First-principles data

Q: What does PBEsol on rescaled r²SCAN geometries give for an additional O atom in a-TiB<sub>2</sub> (single periodic cell, highest barrier point of the easiest cell-spanning diffusion path, surrounded by B at 1.75 Å and three Ti at 2.00, 2.02, 2.02 Å, static energies without ZPE) (remark: not checked against measurements; for H in metallic glasses such barriers are mostly above the measured ones; a learned potential made the glass)?
A: The E<sub>a</sub>,perm (per atom, vs. triplet O<sub>2</sub> gas) is -0.82 eV and the E<sub>a</sub> for diffusion is 2.95 eV.

Q: What does RPBE on rescaled r²SCAN geometries give for an additional Cl atom in a-Al<sub>60</sub>Ti<sub>40</sub> (single configuration, highest saddle point along the easiest infinite (percolating) pathway, Al/Ti/Ti neighbours at 2.24/2.35/2.42 Å, no zero-point correction) (remark: not checked against measurements; for H in metallic glasses such barriers are mostly above the measured ones; a learned potential made the glass)?
A: The activation energy of permeability (per atom, from Cl<sub>2</sub> gas) is 1.64 eV.

Q: What does DFT (r2SCAN) give for an additional N atom in a-Ti<sub>35</sub>Al<sub>15</sub>N<sub>50</sub> (single periodic cell, highest barrier point of the easiest cell-spanning diffusion path, surrounded by Al at 1.87 Å and three Ti at 1.91, 1.91, 2.19 Å, static energies without ZPE) (remark: not checked against measurements; exchange with the host's own atoms wasn't searched, and may be easier; for H in metallic glasses such barriers are mostly above the measured ones; a learned potential made the glass)?
A: The activation energy of permeability (per atom, from N<sub>2</sub> gas) is 0.67 eV and the E<sub>a</sub> for diffusion is 3.18 eV.

Q: What does DFT (r2SCAN) give for an extra C atom in amorphous WN (in one cell, at the highest saddle of the easiest endless path, with nearby atoms N 1.81, W 2.02, W 2.06, W 2.08, W 2.14, W 2.28 Å away, without zero-point energy) (remark: not checked against measurements; an unconverged hop may be higher; for H in metallic glasses such barriers are mostly above the measured ones; a learned potential made the glass)?
A: The activation energy of permeation per atom, from diamond is 3.60 eV.

Task: estimate the PBEsol on rescaled r²SCAN geometries result for an additional N atom in a-Ru<sub>80</sub>P<sub>20</sub> (single supercell, highest TS on the easiest percolation path, d(Ru) = 1.87, 1.89, 1.93 Å, w/o ZPE) (remark: not checked against measurements; for H in metallic glasses such barriers are mostly above the measured ones; a learned potential made the glass).
Answer: activation energy of permeability (per atom, from N<sub>2</sub> gas) 1.55 eV and E<sub>a</sub> for diffusion 1.54 eV

Task: estimate the DFT (r2SCAN) result for an additional Br atom in a-TaN (in one cell, at the highest saddle of the easiest endless path, with nearby atoms Ta 2.48, N 2.55, Ta 2.56, Ta 2.68, Ta 2.77, Ta 2.79, Ta 2.79, Ta 3.07 Å away, without zero-point energy) (remark: not checked against measurements; a cell of the glass isn't fully settled; the settled glass's own saddles weren't calculated, which makes the barrier unsure; for H in metallic glasses such barriers are mostly above the measured ones; a learned potential made the glass).
Answer: activation energy of permeability (per atom, from Br<sub>2</sub> gas) 5.20 eV

Q: What does PBEsol on rescaled r²SCAN geometries give for an additional H atom in a-Ti<sub>42</sub>C<sub>17</sub>N<sub>41</sub> (averaged over structural models, ZPE neglected) (remark: not checked against measurements; for H in metallic glasses such barriers are mostly above the measured ones; a learned potential made the glass)?
A: The activation energy of permeability (per atom, from H<sub>2</sub> gas) is 0.85 eV and the E<sub>a</sub> for diffusion is 1.53 eV.

Q: What does DFT (r2SCAN) give for an extra C atom in amorphous Ta50Si20N30 (mean over cells, without zero-point energy) (remark: not checked against measurements; a cell of the glass isn't fully settled; the settled glass's own saddles weren't calculated, which makes the barrier unsure; for H in metallic glasses such barriers are mostly above the measured ones; a learned potential made the glass)?
A: The activation energy of permeation per atom, from diamond is 2.16 eV.

Task: estimate the RPBE on rescaled r²SCAN geometries result for an additional N atom in a-Ir<sub>45</sub>Ta<sub>55</sub> (averaged over structural models, ZPE neglected) (remark: not checked against measurements; for H in metallic glasses such barriers are mostly above the measured ones; a learned potential made the glass).
Answer: activation energy of permeability (per atom, from N<sub>2</sub> gas) 0.77 eV and E<sub>a</sub> for diffusion 2.76 eV

Q: What does PBEsol on rescaled r²SCAN geometries give for an extra He atom in amorphous Ti35Al15N50 (in one cell, at the highest saddle of the easiest endless path, with nearby atoms N 1.95, N 2.04, Ti 2.18, Ti 2.27, Ti 2.60 Å away, without zero-point energy) (remark: not checked against measurements; for H in metallic glasses such barriers are mostly above the measured ones; a learned potential made the glass)?
A: The E<sub>P</sub> per atom, from He gas is 2.60 eV.

Q: What does PBEsol on rescaled r²SCAN geometries give for an extra N atom in amorphous Ru37Ta37N26 (in one cell, at the highest saddle of the easiest endless path, with nearby atoms Ta 2.00, Ru 2.08, Ru 2.08, Ta 2.32, Ta 2.35 Å away, without zero-point energy) (remark: not checked against measurements; exchange with the host's own atoms wasn't searched, and may be easier; for H in metallic glasses such barriers are mostly above the measured ones; a learned potential made the glass)?
A: The activation energy of permeability (per atom, from N<sub>2</sub> gas) is 0.64 eV and the E<sub>a</sub> for diffusion is 2.07 eV.

Q: What does DFT (r2SCAN) give for an additional F atom in a-Ta<sub>50</sub>Si<sub>20</sub>N<sub>30</sub> (in one cell, at the highest saddle of the easiest endless path, with nearby atoms Ta 2.02, Si 2.27, Ta 2.36, Ta 2.50 Å away, without zero-point energy) (remark: not checked against measurements; for H in metallic glasses such barriers are mostly above the measured ones; a learned potential made the glass)?
A: The activation energy of permeability (per atom, from F<sub>2</sub> gas) is -0.84 eV.

Task: estimate the RPBE on rescaled r²SCAN geometries result for an additional Cl atom in a-W<sub>4</sub>N (one cell, maximum saddle on the easiest long-range path, surrounding W at 2.25, 2.28, 2.40, 2.47 Å, zero-point energy excluded) (remark: not checked against measurements; for H in metallic glasses such barriers are mostly above the measured ones; a learned potential made the glass).
Answer: activation energy of permeability (per atom, from Cl<sub>2</sub> gas) 4.61 eV

Q: What does DFT (r2SCAN) give for an additional He atom in a-MoN (averaged over structural models, ZPE neglected) (remark: not checked against measurements; an unconverged hop may be higher; the chain of hops may not join up in DFT; a lower path may have been missed; for H in metallic glasses such barriers are mostly above the measured ones; a learned potential made the glass)?
A: The E<sub>P</sub> per atom, from He gas is 3.94 eV and the E<sub>a</sub> for diffusion is 2.98 eV.

Task: estimate the DFT (r2SCAN) result for an additional S atom in a-Ta<sub>2</sub>N (in one cell, at the highest saddle of the easiest endless path, with nearby atoms Ta 2.23, Ta 2.26, Ta 2.30, Ta 2.53, Ta 2.68 Å away, without zero-point energy) (remark: not checked against measurements; for H in metallic glasses such barriers are mostly above the measured ones; a learned potential made the glass).
Answer: E<sub>a</sub>,perm (per atom, vs. triplet S<sub>2</sub> gas) 1.38 eV

Q: What does DFT (r2SCAN) give for an additional S atom in a-Ti<sub>37</sub>Al<sub>27</sub>C<sub>36</sub> (in one cell, at the highest saddle of the easiest endless path, with nearby atoms Al 2.23, Al 2.33, Al 2.36, Ti 2.39, Ti 2.66 Å away, without zero-point energy) (remark: not checked against measurements; for H in metallic glasses such barriers are mostly above the measured ones; a learned potential made the glass)?
A: The E<sub>a</sub>,perm (per atom, vs. triplet S<sub>2</sub> gas) is 0.04 eV.